formula  space group  case  method  remark  result
CoAg3C6N6  P-31m  -  GGA-PBEsol  -  theoretical lowest direct band-gap energy E$_{dir}$ 3.272 eV
K$_{2}$PdS$_{2}$  No. 71  -  DFT-LDA  -  E$_{f}$ -1.05 eV per atom
PbGeGa$_{2}$F$_{10}$  No. 5  -  GGA-PBEsol  -  E$_{f}$ -2.41 eV per atom
CaAlSbS  R3m  -  DFT-LDA  doubtful  electron effective mass 0.75 mₑ
SrZnSn  No. 187  -  r²SCAN+D3(BJ)-ATM  doubtful  mean Fermi speed 4.393 10⁵ m/s
Zr3Pd5  P4/mmm  +2.25% uniaxial strain along [110]  GGA-PBEsol  -  DOS within ~0.2 eV of E$_{F}$ 0.534 states/eV per atom; energy difference ΔE with respect to the unstrained lattice 5.731 meV atom⁻¹; uniaxial stress (+ tensile, − compressive) 4.761 GPa
AuSn$_{4}$P$_{2}$  No. 12  -  DFT-LDA  -  DOS within ~0.2 eV of E$_{F}$ 0.317 states/eV per atom
C9H7N3  P-1  -  r²SCAN+D3(BJ)  doubtful  m$_{h}$* (harmonic average over directions) 4.493 mₑ
VRh  P4/mmm  at 12 GPa  HSE  -  theoretical E$_{g}$ 0.00 eV
InAlCl6  C2  +0.5% uniaxial strain along [100]  r²SCAN+D3(BJ)  -  strong-absorption edge at α = 10 × 10⁴ cm⁻¹ 4.763 eV; spectral reflectance at 589 nm 9.370 %; refractive index at a wavelength of 589 nm 1.882; absorption index k at 589 nm 0.000; refractive index at a wavelength of 193 nm 2.091; absorption index k at 193 nm 0.288
MAX-phase Cr$_{2}$GaN  -  -  HSE  -  net magnetic moment μ 1.42 μB/atom
LaSmRh4Si4  Cmmm  -1% biaxial strain in the (010) plane  PBEsol+DMFT  4f levels left out  theoretical E$_{g}$ 0.00 eV
NiVO$_{4}$  No. 13  pressure: 4.5 GPa  GGA-PBEsol  -  theoretical E$_{g}$ 0.00 eV
TiNbCo4  P4122  -  optPBE-vdW  doubtful: it includes the strain energy of another functional's geometry  E$_{f}$ -0.24 eV per atom
NaLiNb$_{2}$Se$_{4}$  No. 164  -  r²SCAN  -  elastic stiffness constant C$_{13}$ 34.68 GPa; elastic stiffness constant C$_{33}$ 116.7 GPa; elastic stiffness constant C$_{44}$ 42.40 GPa; Poisson's ratio from the Hill-averaged bulk and shear moduli 0.225; polycrystalline longitudinal sound velocity 4.849 km s⁻¹; polycrystalline transverse sound velocity 2.888 km s⁻¹
CsBrF$_{2}$  No. 166  -  GGA-PBEsol  -  atomic volume 30.7 Å3/atom